Simulation summary

* Ta2NbGe2 in P4/mbm: DFT-PBEsol elastic constant C33 279.1 GPa, elastic constant C44 131.2 GPa, Poisson's ratio (Hill average) 0.296, longitudinal speed of sound in a polycrystal 5.194 km/s, transverse speed of sound in a polycrystal 2.796 km/s, elastic Debye temperature 366.1 K
* As2O3, neutral O vacancy (site 1 of 3) in a sheet, 20-atom cell: DFT-HSE06 calculated widest gap near the Fermi level 3.861 eV, calculated gap between filled and empty levels 3.861 eV
* CoPt₂ (001) surface in I4₁/amd, thickness t = 5.7 Å: DFT-PBEsol work function 5.38 eV
* Co₂GaGe₂ (0001) surface in P3̄m1, thickness t = 9.4 Å: DFT-PBEsol surface energy 1.27 J/m2
* Ti₄Nb₃N₇ in C2/m, neutral C interstitial (Cᵢ), 42-atom simulation cell, with respect to the elemental phases: DFT-r2SCAN formation energy 4.82 eV
* B2 IrAl, substitutional Sb impurity at the Al site (Sb_{Al}), 1 in every 16 substituted: MACE-MPA-0 (machine-learned potential) substitution energy 3.48 eV
* Au₅Ag in P4/mmm: optB86b-vdW density of states within about 0.4 eV of the Fermi level 0.300 states/eV per atom
* In₅N₂P₃ in Cm, neutral In vacancy (V_{In}) (site 2 of 5), 30 atoms per supercell: DFT-r2SCAN largest shift of a host atom 2.399 Å